Q: What does CCSD(T)//ωB97X-D3(BJ) give for the gas-phase dissociative ionization e⁻ + PH2(NH2) → PH2 + NH2⁺ + 2 e⁻ (remark: not checked against measurements)?
A: The thermodynamic threshold (T = 0 K) is 14.29 eV.

Task: estimate the B2GP-PLYP-D3(BJ)//ωB97X-D3(BJ) result for the gas-phase dissociative ionization e⁻ + SnO(OH) → SnO + OH⁺ + 2 e⁻ (remark: not checked against measurements).
Answer: thermodynamic threshold (T = 0 K) 14.60 eV

Q: What does CCSD(T)//ωB97X-D3(BJ) give for the gas-phase dissociative electron attachment e⁻ + TiCl2(OH)2 → TiCl2(OH)⁻ + OH (remark: not checked against measurements; a large triples correction; a structure keeps a stray imaginary mode)?
A: The thermodynamic threshold (T = 0 K) is 3.23 eV.

Q: What does r2SCAN-D4//ωB97X-D3(BJ) give for the gas-phase dissociative electron attachment e⁻ + MgH(NEtMe) → MgH + NEtMe⁻ (remark: not checked against measurements)?
A: The thermodynamic threshold (T = 0 K) is 2.20 eV.

Task: estimate the PBE0-D3(BJ)//ωB97X-D3(BJ) result for the gas-phase dissociative ionization e⁻ + Co(NH2)(chd) → Co(chd) + NH2⁺ + 2 e⁻ (chd: 1,3-cyclohexadiene) (remark: not checked against measurements; a ground state's spin is unsure).
Answer: thermodynamic threshold (T = 0 K) 14.51 eV

Task: estimate the B2GP-PLYP-D3(BJ)//ωB97X-D3(BJ) result for the gas-phase ion-pair formation e⁻ + GaMe3(C2H4) → GaMe2(C2H4)⁺ + CH3⁻ + e⁻ (remark: not checked against measurements).
Answer: thermodynamic threshold (T = 0 K) 8.59 eV

Task: estimate the CCSD(T)//ωB97X-D3(BJ) result for the gas-phase ion-pair formation e⁻ + SiH(OMe)3 → SiH(OMe)2⁺ + OCH3⁻ + e⁻ (remark: not checked against measurements).
Answer: thermodynamic threshold (T = 0 K) 10.08 eV

Q: What does PBE0-D3(BJ)//ωB97X-D3(BJ) give for the reaction SiH₂Br(g) + e⁻ → SiHBr⁺(g) + H(g) + 2e⁻ (remark: not checked against measurements)?
A: The thermodynamic threshold (T = 0 K) is 11.43 eV.